First-principles data

α-cristobalite SiO2(101) with 4.9 single silanols per nm², reaction O-H* + Cr(acac)3 → O-Cr(acac)2* + Hacac (first ligand exchange), 1.63 nm² cell by RPBE//r2SCAN+rVV10 (remark: r2SCAN+rVV10 missed its lab check on barriers; the saddle may be that of another motion) => forward activation energy, maximum minimum-to-transition-state rise 1.43 eV, reverse reaction barrier, largest minimum-to-saddle-point rise 0.78 eV